Computed values

[r²SCAN+U] FeF4 in P212121: elastic constant (C11) = 35.4 GPa, elastic constant (C12) = 27.7 GPa, elastic constant (C13) = 15.9 GPa, elastic constant (C22) = 54.7 GPa, elastic constant (C23) = 23.7 GPa, elastic constant (C33) = 56.6 GPa
[r²SCAN] La4Ni2Cu5 in P2/m: interband ε2 (3 eV) = 11, interband ε2 (5 eV) = 5.2
[r²SCAN] ZnS2 in Pa-3: shear modulus = 40.9 GPa, Young's modulus = 105 GPa, Poisson ratio = 0.28, density = 4.09 g/cm³, hydrostatic bulk modulus = 80.8 GPa, universal anisotropy index = 0.55
[r²SCAN] UOs2Si2 in I4/mmm: states at Fermi level with spin-orbit coupling = 0.66 per eV per atom
[r²SCAN+rVV10] rubidium silver ytterbium chloride (Rb2AgYbCl6) in Fm-3m: volume = 28.6 Å³/atom
[r²SCAN shifted to the HSE06 gap] europium dysprosium niobium oxide (Eu2DyNbO6) in I4/m: refractive index at long wavelengths = 2.35, electronic permittivity = 5.54, refractive index at 589 nm = 2.88, birefringence at long wavelengths = 0.078, birefringence at 589 nm = 0.118, onset of direct absorption at 1 per μm = 1.83 eV
[r²SCAN+rVV10 shifted to the HSE06 gap] GaTeCl in Pnnm: refractive index at 589 nm (along a) = 2.58, refractive index at 589 nm (along b) = 2.42, refractive index at 589 nm (along c) = 2.80
[r²SCAN] ZrTiSbAs in P-3m1: nearest neighbours (Ti–As) = 2.57 Å, nearest neighbours (Zr–As) = 2.67 Å, nearest neighbours (Ti–Sb) = 2.83 Å